Crystal, Symmetry, Case, Method, Result
Au4Al3, I4/mmm, -, PBEsol, mean density of states in a window of roughly ±0.4 eV centred on EF 0.190 states/eV per atom
TiCu2Al, Fm-3m, "Au substituting for Al, 1 in 8", r2SCAN-L, mean density of states in a window of roughly ±0.4 eV centred on EF 0.397 states/eV per atom
Ti₂MoAl₅, No. 123, "substitutional Nb on the Ti site (site 2 of 2), 1-in-8 replacement", PBEsol, mean density of states in a window of roughly ±0.4 eV centred on EF 0.705 states/eV per atom
Zr₄Nb₄Ni, No. 139, -, HSE06, mean density of states in a window of roughly ±0.4 eV centred on EF 0.943 states/eV per atom
CrRh2Ni5, Pbam, "neutral Cr-on-Ni antisite (site 2 of 3), 32-atom cell", HSEsol, mean density of states in a window of roughly ±0.4 eV centred on EF 0.750 states/eV per atom
Sc₂TaBC, No. 5, -, HSE06, mean density of states in a window of roughly ±0.4 eV centred on EF 0.364 states/eV per atom; formation energy referenced to the C2/c phases of Sc₂TaC₂ and Sc₂TaB₂ -10.60 meV/atom
TaMo₃Se₈, No. 187, "substitutional Bi on the Se site (site 3 of 4), 12.5% Bi substitution", vdW-DF-C09, mean density of states in a window of roughly ±0.4 eV centred on EF 0.351 states/eV per atom
ruthenium oxide, No. 136, "substitutional Pd on the Ru site, 1-in-8 replacement", vdW-DF2, mean density of states in a window of roughly ±0.4 eV centred on EF 0.584 states/eV per atom
InAu₃, No. 225, -, OFR2, mean density of states in a window of roughly ±0.4 eV centred on EF 0.285 states/eV per atom
V₂Te, No. 129, "substitutional Br on the Te site, 1-in-8 replacement", vdW-DF2, mean density of states in a window of roughly ±0.4 eV centred on EF 0.972 states/eV per atom
LaY2Pd9, P4/mmm, -, PBEsol, mean density of states in a window of roughly ±0.4 eV centred on EF 0.543 states/eV per atom
NbMnRh₆, No. 123, "neutral Mn vacancy, supercell of 32 atoms", SOGGA, mean density of states in a window of roughly ±0.4 eV centred on EF 1.050 states/eV per atom; near-EF spin polarization 14.15 %; M_tot per cell 8.87 Bohr magnetons; largest atomic spin magnetic moment 3.300 Bohr magnetons
In₅Al, No. 69, "neutral Al-on-In antisite defect (10-fold site), supercell of 24 atoms", r2SCAN, mean density of states in a window of roughly ±0.4 eV centred on EF 0.432 states/eV per atom
Zr₂NiAu₃Al₂, No. 156, "neutral Al-on-Ni antisite defect, supercell of 32 atoms", PBEsol, mean density of states in a window of roughly ±0.4 eV centred on EF 0.464 states/eV per atom
VPt₂Se₆, No. 162, -, rVV10, mean density of states in a window of roughly ±0.4 eV centred on EF 0.537 states/eV per atom; near-EF spin polarization 60.44 %; largest atomic spin magnetic moment 1.450 Bohr magnetons
HfZrSe₂Te₂, No. 156, "substitutional Nb on the Zr site (site 1 of 2), 1-in-6 replacement", vdW-DF3-opt2, mean density of states in a window of roughly ±0.4 eV centred on EF 0.345 states/eV per atom
YRuP, No. 189, -, r2SCAN+rVV10, mean density of states in a window of roughly ±0.4 eV centred on EF 0.298 states/eV per atom
TiPd6In, P4/mmm, "Nb substituting for Ti, 1 in 4", MS1, mean density of states in a window of roughly ±0.4 eV centred on EF 0.450 states/eV per atom
VPt₄, No. 12, -, r2SCAN+SOC, mean density of states in a window of roughly ±0.4 eV centred on EF 1.036 states/eV per atom
ScGe2, C2/c, -, HISS, mean density of states in a window of roughly ±0.4 eV centred on EF 0.303 states/eV per atom
Ti4SiC2, Cmcm, -, HSE06, mean density of states in a window of roughly ±0.4 eV centred on EF 0.333 states/eV per atom
Ti₂RuZn, No. 123, -, HSE06, mean density of states in a window of roughly ±0.4 eV centred on EF 0.315 states/eV per atom
Ca₂CoC₂N₂, No. 72, "substitutional Ga on the Co site, 1-in-4 replacement", PBEsol, mean density of states in a window of roughly ±0.4 eV centred on EF 0.236 states/eV per atom
Ni₃Zn₂B, No. 12, -, WC, mean density of states in a window of roughly ±0.4 eV centred on EF 0.409 states/eV per atom